Compound & Space group & Case & Functional & Remark & Result \\
\hline
cubic palladium & Fm-3m & (111) surface plane, 17.9 Å film & DFT-LDA & - & DOS near E_F (about ±0.2 eV) 2.176 states/eV per atom \\
rhombohedral SnPbSe2Te & R3m & freestanding sheet, 2 layers & rVV10 & - & DOS near E_F (about ±0.2 eV) 0.421 states/eV per atom \\
tetragonal CuRu2Ti & P4/mmm & (110) surface plane, 6.5 Å film & PW91 & - & DOS near E_F (about ±0.2 eV) 1.145 states/eV per atom \\
SrGa2Al2 & Imm2 & (010) surface, 4.5 Å film & DFT (PBE) & - & DOS near E_F (about ±0.2 eV) 0.577 states/eV per atom \\
α-titanium & - & (0001) surface plane, 7.0 Å film & DFT (PBEsol) & - & DOS near E_F (about ±0.2 eV) 2.077 states/eV per atom \\
rhombohedral cobalt aluminide & R-3m & (10-10) surface plane, 3.9 Å film & revPBE & - & DOS near E_F (about ±0.2 eV) 1.007 states/eV per atom; spin polarization around the Fermi energy -46.03 %; largest local spin magnetic moment μ_spin 1.375 Bohr magnetons \\
hexagonal molybdenum mononitride & P63/mmc & (11-20) surface plane, 7.1 Å film & DFT (PBEsol) & - & DOS near E_F (about ±0.2 eV) 0.603 states/eV per atom \\
hexagonal AgPt & P-6m2 & - & PBEsol+SOC & - & DOS near E_F (about ±0.2 eV) 0.484 states/eV per atom; avg. Fermi velocity v_F 6.656 10⁵ m/s \\
TaWS4 & Cm & - & DFT-LDA & - & DOS near E_F (about ±0.2 eV) 0.389 states/eV per atom \\
trigonal Sn2CuCoNb2 & P3m1 & (11-20) surface plane, 8.7 Å film & DFT (PBEsol) & - & DOS near E_F (about ±0.2 eV) 0.790 states/eV per atom \\
IrTiO4 & - & (100)-oriented film, about 10 Å thick ({110} on the underlying tetragonal axes) & RPBE & - & DOS near E_F (about ±0.2 eV) 0.601 states/eV per atom \\
tetragonal Hg2Ca3 & P4/mbm & (100) surface plane, 16.7 Å film & DFT (PBEsol) & - & DOS near E_F (about ±0.2 eV) 0.711 states/eV per atom \\
SrIn2 & - & (10-10) film, about 9 Å thick, with Hg for the outermost In & DFT (PBE) & doubtful & DOS near E_F (about ±0.2 eV) 0.719 states/eV per atom \\
orthorhombic Nb2HfCN2 & Immm & (001) surface plane, 9.4 Å film & DFT (PBE) & - & DOS near E_F (about ±0.2 eV) 0.361 states/eV per atom \\
Heusler SnMnNi2 & - & (110) surface plane, 8.6 Å film & DFT (PBE) & - & DOS near E_F (about ±0.2 eV) 0.652 states/eV per atom; spin polarization around the Fermi energy -28.87 % \\
orthorhombic Co2Rh & Immm & - & DFT-LDA & - & DOS near E_F (about ±0.2 eV) 1.846 states/eV per atom; avg. Fermi velocity v_F 2.519 10⁵ m/s; spin polarization around the Fermi energy 0.13 %; largest local spin magnetic moment μ_spin 1.422 Bohr magnetons \\